HSE06 predicts that a Br_{O} center in β-gallium(III) oxide (charge +2, spin 1/2, on the O site with 3 Ga at a mean 1.91 Å, about C1 symmetry, nucleus: Ga with 6 O at 1.92 to 2.16 Å, 2.16 Å from the atom with the most spin) (remark: this charge is never the stable one; the isotropic part lacks core polarization) has an isotropic ⁶⁹Ga hyperfine coupling a of -45.6 MHz and an axial ⁶⁹Ga hyperfine coupling b (A∥ = a + 2b) of 2.06 MHz.

ωB97X-D3(BJ) gives the exchange reaction SiHCl2CH3(g) + Al(CH3)3(g) → SiCl2(CH3)2(g) + AlH(CH3)2(g) an activation entropy at 298 K and 1 bar (from separated reactants, singlet path) of -198.0 J/(mol K) and a zero-point contribution to the activation enthalpy (from separated reactants, singlet path) of 11.6 kJ/mol.

RPBE predicts that Lu2Au2In (space group P4/mbm) (remark: the lattice has imaginary phonons at 295 K in one or more functionals) has a lattice constant a of 7.9516 Å and a lattice constant c of 3.7135 Å.

HSE06 gives an Au_{i} center in zinc-blende boron phosphide (space group F-43m) (chemical potentials referenced to the elemental phases) (remark: a lower state may be missing; not checked against measurements) a formation energy with Fermi level in mid gap of 8.82 eV, a most stable charge with Fermi level in mid gap of 1 e, a formation energy with Fermi level at valence band top (charge +1) of 7.84 eV and a formation energy with Fermi level at valence band top (charge 0) of 9.29 eV.

RPBE//r2SCAN+rVV10 gives initially bare α-quartz SiO2(0001), closed by siloxane bridges, after replacing 3.5 O per nm² by 2 F each (1.44 nm² cell) (remark: a rebuilt layer, which a real surface needn't reach) a shift of the vacuum level from the unmodified surface (against the potential deep in the slab) of 0.50 eV.

ωB97X-D3(BJ) gives the gas-phase reaction MoO2(acac)2 + C6H5OH → MoO2(OC6H5)(acac) + Hacac (second reactant: a molecular model of a phenolic hydroxyl; surface modeled: an oxidised carbon mask, or a resist; Hacac: acetylacetone (enol), acac: acetylacetonate) a Mo-O distance (new bond in the first product) of 1.90 Å, a Mo-O Mayer bond order (new bond in the first product) of 0.86, a Hirshfeld charge on the Mo in the first product of 0.96 e, a H-O distance (new bond in the second product) of 1.01 Å and a H-O Mayer bond order (new bond in the second product) of 0.86.

PBE0-D3(BJ)/SMD//B3LYP-D4 gives Si-Si oxidation in SiH(SiH3)F-SiH3 (Si cluster model) by aqueous H2O2 + NH3 (3 extra waters included explicitly, relative to the preassociated etchant at 1 M, multistep oxidation path) (remark: this method missed its lab check) a Gibbs energy of the reactant complex relative to the separated reactants (25 °C) of 22.0 kJ/mol, a Gibbs energy of the intermediate relative to the separated reactants (adduct, 25 °C) of 8.0 kJ/mol, a Gibbs energy of the second transition state relative to the separated reactants (Si-O forms, Si-Si breaks, O-O breaks and 2 H transfers, 25 °C) of 29.5 kJ/mol and a Gibbs energy of the product complex relative to the separated reactants (25 °C) of -491.7 kJ/mol.

RPBE predicts that sulfur interstitial migration in Co (cobalt) (space group P6_3/mmc) (ferromagnetic, highest transition state on the 3D diffusion path, S with 9 Co neighbors) has a vibrational energy ħω of S in the fixed host (lower of two modes across the path) of 65 meV and a vibrational energy ħω of S in the fixed host (higher of two modes across the path) of 65 meV.

HISS gives an Si2=N• dangling bond near the Si3N4/polar Al0.25Ga0.75N interfaces (2.7 Å into the amorphous Si3N4 from interface 1, the metal face, (0001), of Al0.25Ga0.75N against Si3N4, total charge +1, reaction: among the atoms of N-H + H on an anion, a step that breaks Al-H, N-H and N-H and forms H-H and N-H) (remark: one path at one site in one model; not checked against measurements) an energy of the initial state relative to the neutral dangling bond alone, H2 in the gas and a hole at the valence edge of Al0.25Ga0.75N of -4.80 eV and an energy of the final state relative to the neutral dangling bond alone, H2 in the gas and a hole at the valence edge of Al0.25Ga0.75N of -4.71 eV.

DD-r2SCAN + one-dimensional multiphonon theory with HSE06 coupling predicts that the Vac_{In}–F_{i} pair in cubic indium(III) oxide (at the In site with 6 O neighbors (average distance 2.19 Å), spin moment 2 μB in the 0 charge state and 1 μB in the -1 charge state) (remark: the same atoms are lower as another defect; one charge is never the lowest (negative U); other routes probably dominate; such values missed their lab check badly, and real capture can be far faster) has a direct multiphonon capture cross-section at 300 K (electron capture at charge 0) of 5.9e-18 cm².

r²SCAN predicts that the B_{N}–N_{B} pair in h-boron nitride (space group P6_3/mmc) (at the measured lattice, charge 0, atom: B with 2 N at 1.34 to 1.44 Å and 1 B at 1.67 Å, 1.1 Å from the defect) (remark: the vacancy's electrons may be shared out unevenly) has a Bader charge of B (ground state) of 1.52 e and a change in the Bader charge of B (from the perfect crystal) of -0.70 e.

r2SCAN on r2SCAN+rVV10 geometries gives V-doped 2H-MoTe2 (P63/mmc, 12.5% of Mo sites substituted, 1.6×10²¹ cm⁻³) (layered bulk, neutral dopants in a periodic supercell, undoped r2SCAN+rVV10 lattice parameters, without SOC) (remark: the same calculation in HSE06 missed its lab check) a calculated change in the band gap (undoped host with as many holes in jellium) of 0.011 eV.

HSE06 predicts that the Be_{C}–Sn_{C} pair in diamond (carbon) (charge -1, spin 1/2, about C3v symmetry, nucleus: Be with 6 C at 1.62 to 2.06 Å and 1 Sn at 1.96 Å, part of the defect and with the most spin) has an isotropic ⁹Be hyperfine coupling a of -38.5 MHz, an axial ⁹Be hyperfine coupling b (A∥ = a + 2b) of -4.24 MHz, a quadrupole coupling eQVzz/h of ⁹Be of 1.70 MHz, a field-gradient asymmetry η of 0.00, a net spin on the atom (in its Voronoi cell) of 0.219 electrons and a net s spin on the atom (in its PAW sphere) of 0.027 electrons.

r²SCAN predicts that a Zn atom (bonded to 5 O; to 4 O without the defect; 3.02 Å from the defect) at interstitial H (charge +1; as a hydroxyl; nearest metals Zn at 2.4 Å, In at 2.6 Å, In at 2.7 Å, In at 2.7 Å and Zn at 3.0 Å) in a-InZnO (In:Zn = 2:1) (remark: not checked against measurements; a learned potential made the glass; includes a lasting rearrangement of the glass; without the cell's charged background, about 0.2 eV higher per unit of positive charge; with the core hole its sign may differ) has an initial-state Zn 1s binding-energy shift (relative to its element's mean in the defect-free film) of -0.12 eV and an initial-state Zn 1s binding-energy shift (relative to the same atom without the defect) of -0.18 eV.

ωB97X-D3(BJ) gives gaseous SbH2(NiPr2)⁻ (doublet, anion of: (diisopropylamido)dihydridoantimony) (remark: the ion is at best metastable) a zero-point energy of 5.582 eV.

r²SCAN gives Si on Hf's site next to Zr on Hf's site in monoclinic HfO2 (space group P21/c) (charge 0, atom: Zr with 7 O at 2.02 to 2.37 Å, part of the defect) a Bader charge of Zr (ground state) of 2.67 e.

harmonic transition-state theory on optB88-vdW//rev-vdW-DF2 predicts that the reaction HfF4* + SiI3* → HfF3* + SiFI3* on Si-terminated HfSi(210) (axes b < c < a) (remark: the same calculation in rev-vdW-DF2 missed its lab check on barriers; an adsorbate has partly split; close to its periodic image, so may depend on the cell's size; a much lower path may exist; only an estimate, as no saddle converged; further bonds break past the saddle) has a log10 of the forward rate constant in s⁻¹ (200 °C, per site at unit coverages) of -13.9, a log10 of the forward rate constant in s⁻¹ (300 °C, per site at unit coverages) of -9.2, a log10 of the forward rate constant in s⁻¹ (400 °C, per site at unit coverages) of -5.9 and a log10 of the backward rate constant in s⁻¹ (300 °C, per site at unit coverages) of -1.2.

HSE06 gives an Ag_{Si} center in 3C-silicon carbide (space group F-43m) (3C polytype, charge 0, spin 3/2, about Td symmetry, nucleus: Si with 4 C at 1.89 Å, 4.36 Å from the atom with the most spin, mean of 6 alike) (remark: the isotropic part lacks core polarization) an isotropic ²⁹Si hyperfine coupling a of 0.50 MHz and an axial ²⁹Si hyperfine coupling b (A∥ = a + 2b) of -0.12 MHz.

r²SCAN gives a Zn atom (neighbours O at 1.92, 1.96 and 2.05 Å; H at 1.83 Å; nearest metal Ga at 2.61 Å; 1.83 Å from the defect) at an O vacancy holding one H (charge -1; as H on metal; the missing O was bonded to 1 In, 1 Ga and 2 Zn; nearest metals Zn at 1.9 Å, Zn at 2.0 Å, Ga at 2.2 Å, In at 2.2 Å and Ga at 3.4 Å) in amorphous In-Ga-Zn oxide (In:Ga:Zn = 1:4:1) (remark: such values missed their lab check; a learned potential made the glass; metals trap two of the electrons, and in HSE06 such forms are almost never as stable as charge +1; includes a lasting rearrangement of the glass) a quadrupole coupling C_Q of ⁶⁷Zn of -14.1 MHz and a field-gradient asymmetry η of 0.89.

rev-vdW-DF2 predicts that SiH(CH3)3 on Cp-precovered Mo(110) (2.3 Cp/nm²) (lateral cell area: 1.75 nm²) (remark: an adsorbed state may be short-lived) has a net Bader charge on the adsorbate of -0.05 e, a work function change on adsorption of -0.12 eV and a highest harmonic wavenumber of the adsorbate of 3023 cm-1.

r2SCAN+rVV10 gives the etch step *AsH + HCl(g) → Cl (on 1 In) + *AsH-H (HCl splitting its H-Cl bond; once the site has reacted with 1 HCl) on clean In0.5Ga0.5As(110) surface (1.46 nm² slab model) (remark: the alloy is an ordered stand-in; charges from the smooth valence density) a total Bader charge of the atoms that came from the gas (at the transition state) of -0.46 e and a total Bader charge of the atoms that came from the gas (with the products adsorbed) of -0.85 e.

HSE06 (relaxed in HSE06) gives Cl_O in amorphous In-Ga-Zn-O (In:Ga:Zn = 1:3:6) (on O site, pre-defect bond distances 1.83 Å to Ga and 1.94/1.94/2.40 Å to Zn) (remark: a learned potential made the glass; not checked against measurements; one site in one model) a Fermi level, counted upwards from the conduction band minimum, at which the ion takes two electrons and parts into a neutral O vacancy and a distant ion (charge +1) of 0.11 eV.

DD-PBE0 on HSE06 geometries predicts that the Pt_{Si}–S_{Si} pair in Si (silicon) (charge 0, spin 1, about C3v symmetry, nucleus: Si with 4 Si at 2.36 Å, 7.7 Å from the atom with the most spin, mean of 6 alike) (remark: the ground state is unsure; sensitive to the k-mesh) has a net spin on the atom (in its Voronoi cell) of 0.014 electrons.

r2SCAN+rVV10//rev-vdW-DF2 predicts that Ru(dmbd)(CO)3(ads) → Ru(CO)3(ads) + dmbd(ads) on Ru(0001) bearing 3.8 NH per square nanometre (1.59 nm² cell, dmbd: 2,3-dimethylbutadiene) (remark: the same calculation in rev-vdW-DF2 missed its lab check on clean surfaces' barriers; a ligand is bound by another atom than usual; a lower path may have been missed; only an estimate, as no saddle converged) has an activation barrier from the adsorbed reactant of 1.88 eV.

PBEsol predicts that anatase TiO2:La,Cl (1 La replacing Ti, 1 Cl replacing O, 16-formula-unit cell) (lowest-energy configuration found, zero stress) (remark: the same calculation in r2SCAN+rVV10 missed its lab check; the rutile cell can't hold a distortion that may lower it; these methods wrongly put other TiO2 phases below rutile) has an energy relative to the rutile phase of -15.1 meV per formula unit.

r²SCAN gives interstitial H in amorphous In-Ga-Sn-Zn oxide (In:Ga:Sn:Zn = 2:1:1:2) (145-atom sample no. 2) (remark: a learned potential made the glass; not checked against measurements) a mean energy over all O sites, relative to the most stable form found (charge +1) of 0.86 eV and a standard deviation of the energy over all O sites (charge +1) of 0.35 eV.

rev-vdW-DF2 predicts that MoI4(ads) → MoI3(ads) + I(ads) on Si-terminated tetragonal MoSi2(112), N(CH3)2-precovered at 4.0 nm⁻² (lateral cell area: 1.24 nm²) (remark: the saddle has no imaginary mode on a rigid slab; the layer rearranges into a higher form than its reference, and a lower one may exist) has a Mo-I distance in the transition state (breaking bond) of 4.50 Å, a net Bader charge on the adsorbate in the transition state of -0.42 e and a zero-point correction to the forward barrier of -0.01 eV.

r²SCAN gives a Ga atom (bonded to 6 O; to 5 O without the defect; 2.26 Å from the defect) at interstitial H (charge -1; as a hydroxyl; nearest metals Ga at 2.2 Å, Ga at 2.3 Å, Ga at 2.3 Å, Ga at 2.6 Å and Ga at 2.7 Å) in a-InGaO (In:Ga = 1:5) (remark: not checked against measurements; a learned potential made the glass; metals trap two of the electrons, and in HSE06 such forms are almost never as stable as charge +1; includes a lasting rearrangement of the glass; without the cell's charged background, about 0.2 eV higher per unit of positive charge; with the core hole its sign may differ) an initial-state Ga 1s binding-energy shift (relative to its element's mean in the defect-free film) of -0.15 eV and an initial-state Ga 1s binding-energy shift (relative to the same atom without the defect) of -0.33 eV.

optB88-vdW on rev-vdW-DF2 geometries gives an ordered monolayer of the amine C18H39N (R-NH2 → RNH2*, R = octadecyl) on bare w-ZnO(10-10) (remark: this kind of calculation missed its lab check) a packing density with the lowest energy per molecule (out of 2.98, 3.98 and 4.47) of 2.98 molecules/nm².

r2SCAN-D4/SMD//B3LYP-D4 with 12 explicit outer waters predicts that [Ce(C3H3O4)(OH)(H2O)6]²⁺ + C3H2O4²⁻ = [Ce(C3H2O4)2(H2O)4] + 3 H2O (aqueous) (ligand, in any protonation state: malonate) (remark: the same calculation in ωB97M-V/SMD missed its lab check; the method's mean absolute error on like measurements is 2.9 log units) has a log10 of the binding constant at 25 °C of 12.8.

DLPNO-CCSD(T)/CBS//B3LYP-D4 plus ωB97M-V/SMD solvation gives the aqueous cleavage of the Si-O bond of SiF3-OSiH3 (a cluster model of SiO2) by OH⁻ (2 further explicit waters, etchant at 1 mol/L, an alternative to the lowest path found, associative path) (remark: this method missed its lab check; rough, as a constrained structure stands in for a saddle) a Gibbs energy barrier at 25 °C (largest rise from the reactants or any minimum reached first) of 78.9 kJ/mol.

HSE06 predicts that As on N's site next to Sc on Ga's site in wurtzite GaN (space group P63mc) (charge +2, spin 1, about Cs symmetry, nucleus: Ga with 3 N at 1.89 to 1.91 Å and 1 As at 2.39 Å, 2.39 Å from the atom with the most spin) (remark: the isotropic part lacks core polarization) has a principal ⁶⁹Ga hyperfine value (smallest in size) of -45.4 MHz, a principal ⁶⁹Ga hyperfine value (middle in size) of -84.6 MHz and a principal ⁶⁹Ga hyperfine value (largest in size) of -85.4 MHz.